DFT results

* Ho2W2C3 [C2/m], (20-1) surface: r²SCAN work function φ 2.60 eV
* InCr(BO3)2 [R-3]: r2SCAN+U modulus of elasticity in shear 96 GPa, E-modulus 248 GPa
* CaCu2V2O8 [P-1]: r2SCAN+U density 3.94 g/cm3, energy relative to the most stable decomposition products 46 meV atom⁻¹
* Ga2TeS2 [Cc], (021) surface: r2SCAN+rVV10 surface energy γ 0.52 J m-2